Relaxed structures from a DFT study of these cases:
- a Ga vacancy with added H near the interface of amorphous SiO2 on β-Ga2O3(-201)
- a Ga vacancy near the interface of amorphous SiO2 on β-Ga2O3(-201)

They can include metastable forms and reference structures, such as a clean host or a free molecule. Learned potentials proposed many of the starting structures, and made any amorphous part.

A periodic cell (Ga59HO156Si33, charge +1, net moment 1 μB), relaxed in r2SCAN:
249
Lattice="10.5862 0 0 0.3246 10.5813 0 0 0 27.0751" pbc="T T T"
Ga 4.146 6.856 0.288
Ga 8.047 0.603 0.365
Ga 10.318 2.899 0.622
Ga 1.81 4.776 0.662
O 9.831 1.12 0.835
O 3.566 5.18 0.829
O 5.873 7.184 0.889
O 8.104 9.405 0.89
O 1.482 3.041 1.1
O 9.01 6.541 1.059
O 2.11 0.319 1.217
Ga 6.429 8.85 1.29
O 10.811 8.876 1.264
O 7.003 1.651 1.413
O 6.352 4.498 1.446
O 3.092 8.006 1.384
O 4.169 2.396 1.458
O 5.192 10.121 1.513
O 9.136 3.871 1.576
O 0.899 5.978 1.689
Ga 4.611 4.109 2.19
Ga 0.214 0.088 2.259
Ga 5.366 1.228 2.317
Ga 7.498 3.259 2.287
Ga 6.645 6.124 2.318
Ga 9.093 8.462 2.258
Ga 2.528 2.112 2.385
Ga 1.538 7.551 2.423
Ga 3.579 9.615 2.398
Ga 9.758 5.47 2.53
O 7.257 8.008 2.965
O 9.582 10.065 3.244
O 0.844 1.54 3.298
O 1.77 9.324 3.319
O 3.538 0.757 3.435
O 5.836 2.896 3.435
O 3.045 3.691 3.394
O 8.015 5.331 3.449
O 5.148 5.691 3.395
O 10.115 7.295 3.405
O 6.404 0.123 3.633
O 8.582 2.314 3.65
O 4.582 8.555 3.678
O 0.192 4.408 3.751
O 2.383 6.558 3.804
Ga 8.085 0.629 4.107
Ga 10.287 2.702 4.176
Ga 1.914 4.834 4.229
Ga 6.249 9.054 4.225
Ga 4.113 6.884 4.272
Ga 5.633 3.128 5.226
Ga 1.637 9.434 5.2
Ga 3.456 0.965 5.266
Ga 7.835 5.235 5.284
Ga 10.029 7.322 5.262
O 5.132 1.453 5.847
O 0.137 0.071 5.949
O 7.316 3.576 5.873
O 9.51 5.68 5.908
O 1.104 7.803 5.864
O 3.294 9.873 5.864
O 7.954 0.737 5.993
O 2.306 2.191 6.015
O 6.647 6.419 6.048
O 8.801 8.503 5.954
O 10.139 2.848 6.057
O 4.499 4.294 6.084
O 1.758 4.963 6.103
O 3.946 7.064 6.13
O 6.077 9.168 6.058
Ga 9.488 10.056 6.924
Ga 6.166 0.376 6.992
Ga 0.765 1.598 7.018
Ga 8.369 2.49 7.04
Ga 2.946 3.7 7.081
Ga 10.554 4.59 7.11
Ga 5.116 5.817 7.124
Ga 2.155 6.698 7.094
Ga 7.286 7.912 7.066
Ga 4.326 8.819 7.127
O 7.714 9.69 7.939
O 9.563 1.233 8.03
O 1.175 3.345 8.103
O 0.59 6.132 8.112
O 2.768 8.233 8.113
O 4.981 10.376 8.131
O 6.85 1.839 8.15
O 8.983 3.99 8.169
O 3.374 5.468 8.159
O 5.568 7.61 8.174
O 10.46 9.021 8.215
O 1.773 0.538 8.259
O 3.961 2.622 8.32
O 6.138 4.752 8.353
O 8.27 6.884 8.398
Ga 10 7.338 8.83
Ga 1.58 9.441 8.779
Ga 3.444 0.957 8.926
Ga 5.653 3.053 8.861
Ga 7.817 5.188 8.97
Ga 7.475 9.948 9.684
Ga 9.407 1.396 9.847
Ga 1.069 3.471 9.958
Ga 3.283 5.618 10.011
Ga 5.459 7.809 10.044
O 9.141 10.308 10.431
O 0.465 1.834 10.534
O 2.736 3.941 10.567
O 4.981 6.11 10.62
O 10.059 7.512 10.645
O 1.452 9.554 10.619
O 3.176 1.162 10.749
O 5.545 3.163 10.726
O 10.469 4.671 10.728
O 7.067 8.446 10.714
O 4.247 8.978 10.746
O 7.567 5.054 10.829
O 2.147 6.811 10.809
O 6.087 0.358 10.852
O 8.377 2.38 11.101
Ga 10.363 9.188 11.425
Ga 5.868 4.802 11.656
Ga 0.515 6.245 11.662
Ga 1.476 0.736 11.842
Ga 8.948 4.217 11.772
Ga 2.735 8.389 11.751
Ga 3.566 2.85 11.944
Ga 6.425 1.943 11.955
Ga 4.522 10.537 12
Ga 7.165 9.706 12.233
O 10.365 0.159 12.564
Ga 9.129 1.461 12.722
O 9.331 5.902 12.73
O 2.875 10.031 12.727
O 4.749 1.621 12.759
O 4.32 4.475 12.757
O 0.784 7.952 12.807
O 8.709 8.718 12.848
O 1.945 2.349 12.86
O 7.5 0.722 13.036
O 1.503 5.176 12.965
O 3.746 7.292 13.036
O 6.842 3.595 13.123
O 9.693 3.141 13.198
O 5.666 9.474 13.213
O 6.946 6.902 13.489
Si 8.536 7.038 13.533
Ga 3.17 5.661 13.562
H 9.005 9.265 13.601
Ga 0.841 3.575 13.673
Ga 5.334 7.811 13.841
Si 0.514 7.964 14.427
O 9.535 7.511 14.749
Si 6.748 3.562 14.767
O 0.879 9.433 14.94
O 1.444 6.859 15.11
O 7.753 4.882 15.177
O 7.435 2.243 15.374
O 5.304 3.796 15.443
O 0.656 4.166 15.387
O 4.837 7.259 15.46
O 3.063 5.174 15.597
O 9.144 0.228 15.652
Si 1.396 5.464 15.935
O 7.25 5.677 16.132
Si 0.399 10.389 16.147
O 1.013 1.107 16.395
Si 7.982 1.108 16.391
O 3.03 2.811 16.426
Si 4.035 4.06 16.398
Si 4.805 8.01 16.852
O 3.867 9.352 16.882
O 6.745 0.273 16.996
O 6.339 8.409 17.23
Si 2.01 1.972 17.36
O 0.876 5.826 17.395
O 0.433 9.428 17.433
O 8.807 1.729 17.623
O 4.408 4.54 17.896
O 4.156 7.091 18.026
Si 6.677 9.72 18.107
O 3.006 1.05 18.213
O 8.012 4.106 18.2
Si 3.746 10.094 18.336
O 1.218 2.905 18.41
O 9.066 6.403 18.697
Si 8.361 2.672 18.842
Si 4.793 5.847 18.826
Si 10.682 6.215 18.772
O 6.388 6.079 18.854
O 5.28 10.05 18.915
Si 0.927 9.139 18.95
Si 7.831 5.435 19.114
O 7.928 9.461 19.098
O 2.502 9.435 19.154
O 0.715 7.588 19.307
O 7.013 2.106 19.547
Si 0.507 3.402 19.788
O 0.411 5.011 19.781
O 10.495 10.049 19.833
O 9.616 2.745 19.852
O 4.215 5.807 20.331
Si 8.963 9.748 20.317
O 7.865 4.952 20.656
Si 6.915 1.51 21.065
O 1.272 3.045 21.138
O 8.086 0.417 21.152
O 5.472 0.829 21.301
O 9.083 8.501 21.341
O 3.296 10.248 21.712
Si 4.35 5.55 21.946
Si 7.266 4.323 22.029
Si 4.096 0.806 22.146
O 3.496 2.285 22.07
O 7.296 2.706 22.074
O 5.7 4.69 22.17
Si 2.298 3.314 22.352
O 2.989 4.773 22.375
O 0.881 8.748 22.538
Si 9.825 8.61 22.786
Si 2.152 9.747 22.814
O 4.5 6.859 22.894
O 8.239 4.88 23.184
O 1.171 0.556 23.287
O 9.286 9.967 23.509
O 9.33 7.299 23.599
O 4.467 0.563 23.702
O 1.499 3.059 23.76
O 3.055 9.171 24.021
Si 8.258 6.185 24.137
O 6.727 6.631 24.242
Si 5.223 7.193 24.341
Si 0.931 1.682 24.398
O 5.545 8.783 24.551
Si 4.399 9.889 24.622
O 9.936 1.588 24.745
Si 9.01 0.227 24.886
O 8.698 5.764 25.621
O 4.291 6.723 25.562
O 7.689 0.704 25.655
O 1.685 1.372 25.813
O 9.962 9.706 25.919
O 4.113 10.418 26.129
O 0.233 7.215 26.287
O 1.84 9.324 26.337
Si 2.289 0.124 26.662
O 0.158 4.634 26.698
Si 0.395 8.759 26.684
Si 9.795 6.025 26.752

A periodic cell (Ga59HO156Si33, charge +1, net moment 1 μB), relaxed in r2SCAN:
249
Lattice="10.5862 0 0 0.3246 10.5813 0 0 0 27.0751" pbc="T T T"
Ga 4.149 6.852 0.287
Ga 8.052 0.595 0.368
Ga 10.322 2.89 0.62
Ga 1.814 4.769 0.657
O 9.837 1.11 0.836
O 3.57 5.173 0.821
O 5.878 7.176 0.885
O 8.11 9.395 0.889
O 1.487 3.034 1.098
O 9.013 6.531 1.056
O 2.114 0.313 1.218
Ga 6.434 8.841 1.287
O 10.814 8.868 1.262
O 7.008 1.644 1.413
O 6.358 4.489 1.442
O 3.095 8 1.383
O 4.175 2.388 1.457
O 5.197 10.114 1.51
O 9.141 3.861 1.574
O 0.903 5.969 1.686
Ga 4.617 4.102 2.187
Ga 0.219 0.08 2.262
Ga 5.372 1.22 2.315
Ga 7.504 3.25 2.287
Ga 6.651 6.114 2.313
Ga 9.097 8.453 2.258
Ga 2.533 2.105 2.384
Ga 1.539 7.545 2.419
Ga 3.584 9.608 2.397
Ga 9.763 5.459 2.527
O 7.263 7.997 2.961
O 9.588 10.055 3.244
O 0.85 1.533 3.3
O 1.773 9.316 3.319
O 3.546 0.748 3.432
O 5.844 2.887 3.433
O 3.049 3.684 3.391
O 8.02 5.318 3.446
O 5.15 5.684 3.386
O 10.118 7.284 3.403
O 6.412 0.113 3.63
O 8.588 2.304 3.651
O 4.588 8.547 3.673
O 0.195 4.398 3.751
O 2.385 6.55 3.797
Ga 8.092 0.619 4.112
Ga 10.292 2.692 4.18
Ga 1.917 4.827 4.223
Ga 6.256 9.044 4.221
Ga 4.115 6.877 4.262
Ga 5.651 3.11 5.226
Ga 1.641 9.418 5.201
Ga 3.467 0.949 5.263
Ga 7.845 5.22 5.281
Ga 10.032 7.31 5.26
O 5.142 1.438 5.845
O 7.331 3.562 5.878
O 9.519 5.666 5.908
O 1.108 7.786 5.86
O 3.3 9.858 5.858
O 0.141 0.053 5.953
O 7.965 0.725 5.996
O 2.315 2.168 6.02
O 6.658 6.407 6.041
O 8.806 8.492 5.952
O 10.148 2.833 6.064
O 4.514 4.277 6.078
O 1.767 4.946 6.099
O 3.946 7.049 6.119
O 6.084 9.156 6.052
Ga 9.493 10.038 6.934
Ga 6.177 0.362 6.991
Ga 0.773 1.573 7.021
Ga 8.38 2.475 7.053
Ga 2.961 3.684 7.069
Ga 10.564 4.574 7.106
Ga 5.127 5.807 7.11
Ga 2.16 6.684 7.09
Ga 7.29 7.904 7.062
Ga 4.327 8.805 7.12
O 7.718 9.681 7.941
O 9.575 1.212 8.037
O 6.856 1.829 8.145
O 1.188 3.329 8.098
O 3.391 5.447 8.144
O 0.603 6.108 8.115
O 2.767 8.22 8.107
O 4.988 10.362 8.122
O 8.995 3.983 8.183
O 5.561 7.588 8.153
O 10.466 8.993 8.222
O 1.775 0.511 8.27
O 3.969 2.611 8.321
O 6.147 4.743 8.354
O 8.279 6.877 8.391
Ga 10.01 7.313 8.838
Ga 1.58 9.414 8.81
Ga 3.451 0.939 8.917
Ga 5.664 3.04 8.857
Ga 7.82 5.189 8.964
Ga 7.469 9.915 9.695
Ga 9.443 1.319 9.864
Ga 1.098 3.443 9.943
Ga 3.345 5.586 9.99
Ga 5.444 7.803 10.023
O 9.147 10.256 10.43
O 0.489 1.819 10.528
O 2.75 3.936 10.569
O 5.024 6.089 10.614
O 1.41 9.513 10.647
O 3.193 1.161 10.738
O 5.585 3.16 10.724
O 10.093 7.411 10.659
O 7.035 8.418 10.675
O 4.231 8.984 10.703
O 10.508 4.646 10.77
O 7.621 5.065 10.848
O 2.226 6.809 10.768
O 6.105 0.335 10.878
O 8.399 2.328 11.094
Ga 10.299 9.124 11.518
Ga 0.648 6.231 11.59
Ga 8.964 4.089 11.671
Ga 5.898 4.789 11.669
Ga 2.745 8.411 11.737
Ga 1.489 0.71 11.833
Ga 3.585 2.842 11.939
Ga 6.435 1.919 11.959
Ga 4.57 10.532 11.965
Ga 7.256 9.673 12.282
O 10.396 0.17 12.563
O 8.742 8.628 12.648
O 4.322 4.481 12.749
O 2.916 10.038 12.714
Ga 9.143 1.418 12.806
O 4.757 1.628 12.757
O 0.803 7.934 12.808
O 1.967 2.34 12.855
O 1.511 5.194 12.958
O 9.231 5.835 12.98
O 3.753 7.306 13.017
O 7.496 0.741 13.059
O 6.837 3.608 13.127
O 9.706 3.146 13.186
O 5.69 9.493 13.186
Si 8.494 7.284 13.541
Ga 0.879 3.56 13.649
Ga 3.191 5.679 13.557
O 6.931 6.988 13.599
H 9.427 5.352 13.809
Ga 5.304 7.868 13.866
Si 0.501 8.04 14.423
Si 6.722 3.567 14.769
O 9.53 7.599 14.768
O 0.923 9.496 14.927
O 1.413 6.921 15.124
O 7.781 4.829 15.216
O 0.586 4.25 15.316
O 7.381 2.238 15.376
O 5.282 3.844 15.436
O 4.753 7.297 15.465
O 9.173 0.308 15.634
O 3.027 5.198 15.57
Si 1.364 5.512 15.911
O 7.284 5.705 16.099
Si 0.41 10.434 16.133
O 1.028 1.143 16.417
Si 7.981 1.125 16.388
O 2.999 2.865 16.432
Si 4.011 4.106 16.392
Si 4.762 8.044 16.858
O 3.844 9.398 16.888
O 6.765 0.262 16.996
O 6.307 8.42 17.215
Si 2.014 2.007 17.386
O 0.849 5.814 17.387
O 0.413 9.463 17.414
O 8.788 1.771 17.618
O 4.388 4.592 17.884
O 4.124 7.136 18.047
Si 6.669 9.719 18.102
O 3.038 1.104 18.227
O 7.972 4.136 18.201
Si 3.742 10.136 18.344
O 1.212 2.927 18.438
O 9.053 6.423 18.699
Si 8.335 2.704 18.84
Si 4.774 5.887 18.831
Si 10.669 6.235 18.763
O 6.369 6.121 18.852
Si 0.91 9.171 18.929
O 5.277 10.063 18.915
Si 7.808 5.467 19.116
O 7.91 9.442 19.1
O 2.478 9.494 19.147
O 0.716 7.613 19.27
O 6.994 2.122 19.543
Si 0.486 3.435 19.804
O 0.404 5.045 19.788
O 10.471 10.062 19.821
O 9.59 2.787 19.851
O 4.204 5.821 20.337
Si 8.946 9.751 20.314
O 7.838 4.982 20.656
O 8.063 0.421 21.143
Si 6.901 1.523 21.06
O 1.232 3.077 21.164
O 5.456 0.849 21.301
O 9.079 8.507 21.34
O 3.287 10.258 21.709
Si 7.253 4.336 22.028
Si 4.34 5.56 21.952
Si 4.079 0.823 22.144
O 3.47 2.298 22.056
O 7.292 2.719 22.066
O 5.684 4.693 22.178
Si 2.28 3.331 22.362
O 2.978 4.787 22.384
O 0.876 8.757 22.534
Si 9.821 8.617 22.784
Si 2.145 9.757 22.812
O 4.498 6.87 22.895
O 8.23 4.89 23.18
O 1.164 0.566 23.285
O 9.282 9.975 23.505
O 9.33 7.306 23.599
O 4.448 0.585 23.701
O 1.498 3.067 23.777
O 3.049 9.183 24.018
Si 8.257 6.193 24.136
O 6.728 6.646 24.246
Si 5.223 7.209 24.338
Si 0.928 1.685 24.405
O 5.544 8.8 24.535
Si 4.393 9.902 24.616
O 9.933 1.59 24.753
Si 9.009 0.226 24.887
O 8.701 5.763 25.617
O 4.293 6.741 25.561
O 7.689 0.697 25.659
O 1.681 1.367 25.817
O 9.968 9.699 25.912
O 4.113 10.42 26.127
O 0.236 7.208 26.286
O 1.844 9.318 26.339
Si 2.289 0.119 26.663
O 0.16 4.626 26.694
Si 9.798 6.018 26.749
Si 0.398 8.753 26.682

A periodic cell (Ga59HO156Si33), relaxed in r2SCAN:
249
Lattice="10.5862 0 0 0.3246 10.5813 0 0 0 27.0751" pbc="T T T"
Ga 4.126 6.85 0.31
Ga 8.021 0.6 0.38
Ga 10.29 2.899 0.649
Ga 1.788 4.772 0.69
O 9.809 1.116 0.838
O 3.543 5.174 0.838
O 5.852 7.182 0.907
O 8.076 9.401 0.898
O 1.458 3.033 1.107
O 8.994 6.546 1.064
O 2.091 0.328 1.22
Ga 6.405 8.846 1.33
O 10.791 8.886 1.27
O 6.968 1.65 1.415
O 3.061 8.008 1.384
O 4.143 2.387 1.472
O 6.322 4.489 1.461
O 5.162 10.117 1.522
O 9.099 3.875 1.579
O 0.868 5.984 1.694
Ga 4.585 4.098 2.215
Ga 0.185 0.082 2.278
Ga 5.339 1.22 2.339
Ga 7.468 3.249 2.307
Ga 6.613 6.114 2.339
Ga 9.068 8.459 2.272
Ga 2.501 2.103 2.401
Ga 1.515 7.547 2.444
Ga 3.556 9.608 2.42
Ga 9.725 5.47 2.55
O 7.235 8.001 2.98
O 0.816 1.536 3.303
O 1.745 9.319 3.33
O 9.553 10.06 3.253
O 3.513 0.746 3.45
O 3.01 3.688 3.396
O 5.115 5.683 3.405
O 10.084 7.291 3.418
O 5.805 2.882 3.453
O 7.983 5.32 3.462
O 6.388 0.1 3.633
O 8.56 2.29 3.646
O 0.17 4.39 3.74
O 4.57 8.536 3.679
O 2.368 6.541 3.802
Ga 8.059 0.615 4.146
Ga 10.257 2.692 4.197
Ga 1.884 4.825 4.248
Ga 4.09 6.874 4.301
Ga 6.227 9.043 4.262
Ga 1.596 9.422 5.225
Ga 3.428 0.941 5.291
Ga 5.601 3.105 5.256
Ga 7.794 5.225 5.307
Ga 9.981 7.321 5.288
O 5.109 1.422 5.853
O 7.291 3.552 5.866
O 9.48 5.662 5.895
O 1.072 7.779 5.854
O 3.265 9.843 5.862
O 0.085 0.054 5.954
O 7.911 0.72 6.021
O 2.273 2.167 6.023
O 8.747 8.5 5.966
O 10.102 2.829 6.063
O 4.458 4.283 6.08
O 1.718 4.946 6.108
O 6.603 6.41 6.054
O 3.909 7.049 6.147
O 6.04 9.155 6.085
Ga 0.722 1.579 7.033
Ga 9.438 10.043 6.968
Ga 6.122 0.366 7.051
Ga 8.32 2.478 7.077
Ga 2.913 3.685 7.097
Ga 10.511 4.575 7.124
Ga 2.108 6.68 7.115
Ga 7.239 7.901 7.103
Ga 5.078 5.796 7.152
Ga 4.282 8.798 7.161
O 9.525 1.214 8.044
O 7.657 9.677 7.997
O 1.141 3.321 8.097
O 0.538 6.119 8.109
O 2.714 8.217 8.119
O 4.924 10.361 8.139
O 6.797 1.844 8.168
O 8.942 3.984 8.155
O 3.326 5.442 8.156
O 5.526 7.587 8.195
O 10.421 8.975 8.209
O 1.728 0.496 8.254
O 3.939 2.603 8.321
O 6.109 4.722 8.351
O 8.234 6.857 8.394
Ga 1.521 9.412 8.819
Ga 3.39 0.946 8.926
Ga 5.612 3.047 8.942
Ga 9.955 7.31 8.879
Ga 7.781 5.168 8.999
Ga 7.439 9.883 9.775
Ga 9.398 1.325 9.882
Ga 1.04 3.429 9.959
Ga 3.228 5.577 10.021
Ga 5.425 7.75 10.087
O 9.132 10.247 10.418
O 0.471 1.778 10.503
O 2.708 3.889 10.551
O 4.922 6.049 10.599
O 1.35 9.482 10.648
O 3.157 1.119 10.74
O 10.418 4.606 10.697
O 9.966 7.442 10.686
O 4.181 8.906 10.749
O 5.518 3.156 10.796
O 7.564 5.002 10.831
O 2.057 6.748 10.791
O 7.025 8.377 10.775
O 6.061 0.286 10.952
O 8.36 2.299 11.121
Ga 10.246 9.12 11.547
Ga 0.42 6.177 11.679
Ga 2.615 8.363 11.717
Ga 8.922 4.085 11.753
Ga 5.876 4.862 11.766
Ga 1.452 0.716 11.863
Ga 3.551 2.815 11.942
Ga 6.36 1.913 12.047
Ga 4.513 10.48 11.97
Ga 7.19 9.59 12.39
O 10.376 0.172 12.579
O 2.849 9.996 12.708
Ga 9.066 1.377 12.788
O 4.676 1.566 12.79
O 4.249 4.418 12.771
O 0.707 7.862 12.82
O 1.93 2.313 12.862
O 9.376 5.612 12.85
O 8.84 8.93 12.901
O 1.427 5.095 12.951
O 7.411 0.737 13.143
O 6.842 3.575 13.132
O 3.453 7.295 13.099
O 9.674 3.03 13.236
O 6.099 6.295 13.194
O 5.596 9.39 13.224
Ga 3.081 5.585 13.512
O 7.285 7.122 13.486
Ga 0.799 3.503 13.683
H 9.094 9.468 13.665
Ga 5.046 7.79 13.806
Si 8.558 6.213 14.095
Si 0.437 7.859 14.428
Si 6.911 3.764 14.773
O 9.542 7.262 14.859
O 0.752 9.347 14.941
O 7.878 5.063 15.02
O 1.458 6.825 15.105
O 0.695 4.126 15.411
O 7.548 2.437 15.456
O 5.461 3.975 15.506
O 4.881 7.286 15.502
O 9.182 0.33 15.629
O 3.092 5.17 15.595
Si 1.434 5.438 15.933
Si 0.421 10.416 16.1
O 1.096 1.114 16.295
Si 8.037 1.22 16.383
O 3.162 2.81 16.408
Si 4.121 4.107 16.38
Si 4.852 8.075 16.862
O 3.903 9.409 16.88
O 6.79 0.371 16.973
O 6.385 8.492 17.233
Si 2.058 2.006 17.283
O 0.913 5.823 17.392
O 0.477 9.53 17.441
O 8.873 1.733 17.665
O 4.408 4.601 17.903
O 4.213 7.176 18.062
Si 6.719 9.82 18.082
O 2.985 1.088 18.219
O 8.049 4.127 18.181
O 1.231 2.947 18.32
Si 3.776 10.148 18.331
O 9.111 6.413 18.694
Si 8.411 2.704 18.848
Si 4.83 5.898 18.818
O 6.433 6.102 18.794
Si 10.732 6.237 18.758
Si 0.972 9.187 18.94
O 5.319 10.147 18.895
Si 7.865 5.454 19.094
O 7.967 9.547 19.083
O 2.552 9.459 19.162
O 0.746 7.629 19.268
O 7.058 2.153 19.563
Si 0.574 3.431 19.732
O 0.484 5.044 19.779
O 9.67 2.806 19.854
O 10.545 10.077 19.851
O 4.284 5.854 20.337
Si 9.004 9.796 20.309
O 7.866 4.981 20.641
Si 6.957 1.544 21.074
O 1.374 3.035 21.057
O 8.139 0.462 21.158
O 5.518 0.852 21.32
O 9.1 8.542 21.331
O 3.332 10.267 21.725
Si 4.379 5.572 21.947
Si 7.291 4.354 22.025
O 3.545 2.295 22.116
O 7.331 2.738 22.087
Si 4.141 0.814 22.166
O 5.724 4.71 22.187
Si 2.33 3.321 22.324
O 3.014 4.785 22.347
O 0.897 8.771 22.537
Si 9.838 8.643 22.78
Si 2.174 9.766 22.815
O 4.509 6.869 22.914
O 8.27 4.921 23.169
O 1.19 0.574 23.28
O 9.3 9.996 23.509
O 9.336 7.335 23.594
O 4.513 0.551 23.717
O 1.488 3.076 23.712
O 3.068 9.185 24.025
Si 8.274 6.215 24.138
O 6.737 6.641 24.247
Si 0.943 1.703 24.387
Si 5.228 7.191 24.367
O 5.548 8.778 24.595
Si 4.408 9.893 24.643
O 9.952 1.595 24.75
Si 9.015 0.241 24.897
O 8.714 5.789 25.618
O 4.295 6.709 25.58
O 7.695 0.727 25.66
O 1.708 1.401 25.798
O 9.94 9.698 25.92
O 4.105 10.432 26.14
O 0.239 7.223 26.302
O 1.818 9.358 26.328
Si 2.28 0.147 26.668
O 0.143 4.636 26.711
Si 0.386 8.771 26.696
Si 9.797 6.035 26.769
